[transition-state theory on rev-vdW-DF2//r²SCAN+rVV10] amorphous Al2O3 with 7.2 OH/nm², reaction O-H* + Hf(MeCp)2Me(OMe) → O-Hf(MeCp)2Me* + MeOH (Hf(MeCp)2Me(OMe) = methoxo(methyl)bis(methylcyclopentadienyl)hafnium), supercell area 2.22 nm², p_gas = 10 Pa (remark: this method missed its lab check on sticking probabilities; a lower path may exist; includes a rearrangement of the surface; one patch of a glass that a learned potential made; the slab has a lower form; with estimated vibrations): log10(r_net / s⁻¹) per site at 150 °C, competing reactions neglected = 0.5, log10(r_net / s⁻¹) per site at 250 °C, competing reactions neglected = -0.5, log10(r_net / s⁻¹) per site at 350 °C, competing reactions neglected = -1.1, log10(r_net / s⁻¹) per site at 450 °C, competing reactions neglected = -1.6